Simulation summary

Q: What does r²SCAN give for an In atom (bonded to 5 O; 3.43 Å from the defect) at two interstitial H from a split H2 (charge 0; as one H on metal and a hydroxyl; the metals nearest to either H are In at 1.9 Å, In at 2.4 Å, Ga at 2.4 Å, In at 2.5 Å and In at 2.9 Å) in indium gallium oxide (amorphous, 3 In per 1 Ga) (remark: not checked against measurements; a learned potential made the glass; with the core hole its sign may differ)?
A: The initial-state In 1s binding-energy shift (relative to its element's mean in the defect-free film) is 0.63 eV and the initial-state In 1s binding-energy shift (relative to the same atom without the defect) is 0.09 eV.

Q: What does DD-PBE0 on HSE06 geometries give for Pb replacing Zr in monoclinic ZrO2 (charge -1, spin 1/2, about C1 symmetry, nucleus: O with 2 Zr at 1.99 to 2.10 Å and 1 Pb at 2.17 Å, 2.17 Å from the atom with the most spin) (remark: this charge is never the stable one)?
A: The isotropic ¹⁷O hyperfine coupling a is -58.8 MHz, the axial ¹⁷O hyperfine coupling b (A∥ = a + 2b) is -16.3 MHz, the quadrupole coupling eQVzz/h of ¹⁷O is -2.03 MHz and the net spin on the atom (in its Voronoi cell) is 0.099 electrons.